Computed values

formula, case, functional, remark, shortest Sb–Cu interatomic distance involving the solute [angstrom], shortest Sb–N interatomic distance involving the solute [angstrom], Bader charge of solute Sb [e], Hirshfeld-partitioned magnetic moment of solute Sb [μ_B], atomic volume of the Sb solute (Voronoi) [Å^3]
Sb at the Cu(111)/β-Si₃N₄(0001) coincidence interface, "most energetically favourable site, 1 impurity atom per 0.50 nm², cell matching 9:1, misorientation 0°, strain on Si₃N₄ -0.3%/-0.3%", DFT (r2SCAN), "an idealized interface, with no sites tried inside the Si3N4", 2.55, 3.43, 0.10, 0.00, 14.7